According to r²SCAN, x-Ca2SiO4 (P21/c) has a shear modulus of elasticity of 26.1 GPa, an elastic modulus (E) of 70.5 GPa, a Poisson's ratio σ of 0.35, a crystallographic density D<sub>x</sub> of 2.88 g/cm³, a bulk modulus of 65.0 GPa and an A<sub>U</sub> of 4.1. Experimentally, Ca2SiO4 (phase not stated) has a Young's modulus of 140 GPa. Experimentally, Ca2SiO4 (β, P21/c) has a density of 3.28 g/cm³ (293 K).

At the r²SCAN level, KLiSi2O5 (P21) shows a shear modulus of elasticity of 35.7 GPa, an elastic modulus (E) of 84.9 GPa, a Poisson's ratio σ of 0.19, a crystallographic density D<sub>x</sub> of 2.57 g/cm³, a bulk modulus of 44.1 GPa and an A<sub>U</sub> of 0.61.

According to r²SCAN+rVV10, La4GeBiS2 (P2/m) has a shear modulus of elasticity of 38.0 GPa, an elastic modulus (E) of 95.9 GPa, a Poisson's ratio σ of 0.26, a crystallographic density D<sub>x</sub> of 6.35 g/cm³, a bulk modulus of 66.7 GPa and an A<sub>U</sub> of 1.2.

According to r²SCAN, dizirconium silicide (P-62m) has a shear modulus of elasticity of 75.3 GPa, an elastic modulus (E) of 189 GPa, a Poisson's ratio σ of 0.26, a crystallographic density D<sub>x</sub> of 5.88 g/cm³, a bulk modulus of 130 GPa and an A<sub>U</sub> of 0.20. In experiments on Zr2Si (C16 tetragonal, I4/mcm), the density is 5.96 g/cm³.